Computed values

Calculations on the reaction Al-N + H2 → Al-H + H-N of one molecule with one Al-N bond in amorphous-phase Al3O3N (at one 1.93 Å bond picked for a low product, with the attacked Al bonded to 2 O and 2 N, and the leaving N to 4 Al at angles of 100°, 107° and 107° to the bond, at the transition state) with r²SCAN+rVV10 (remark: a learned potential made the glass; other bonds change too) yield a Bader effective charge of the Al being attacked of 2.45 e, a Bader charge on the leaving N atom of -2.15 e, a Bader charge on the attacking H atom of the molecule of -0.34 e and a Bader effective charge of the H atom that undergoes transfer of 0.08 e.